Within r²SCAN shifted to the HSE06 gap, BaHg2F6 in P-31m is found to have an onset of direct absorption at 1 per μm of 4.80 eV, a theoretical onset above band gap of 0.66 eV, an onset of direct absorption at 10 per μm of 6.21 eV, a direct absorption at 589 nm of 0.00 per μm and an efficiency of an ideal solar cell 0.5 μm thick by direct absorption of 0.0 %.
Within r²SCAN shifted to the HSE06 gap + spin-orbit coupling, Aurivillius-phase SBTi in Cmc2₁, No. 36 is found to have an onset of direct absorption at 1 per μm of 4.15 eV, a theoretical onset above band gap of 0.24 eV, an onset of direct absorption at 10 per μm of 4.41 eV, a direct absorption at 589 nm of 0.00 per μm and an efficiency of an ideal solar cell 0.5 μm thick by direct absorption of 0.0 %.
Within r²SCAN shifted to the HSE06 gap, Bi6ZrO8(PO4)2 in C2 is found to have an onset of direct absorption at 1 per μm of 4.19 eV, a theoretical onset above band gap of 0.11 eV, an onset of direct absorption at 10 per μm of 5.17 eV, a direct absorption at 589 nm of 0.00 per μm and an efficiency of an ideal solar cell 0.5 μm thick by direct absorption of 0.0 %.
C9H13NO3 in P21 was studied in r²SCAN+rVV10 shifted to the HSE06 gap, where its onset of direct absorption at 1 per μm equals 4.63 eV, its theoretical onset above band gap equals 0.03 eV, its onset of direct absorption at 10 per μm equals 4.69 eV, its direct absorption at 589 nm equals 0.00 per μm and its efficiency of an ideal solar cell 0.5 μm thick by direct absorption equals 0.0 %.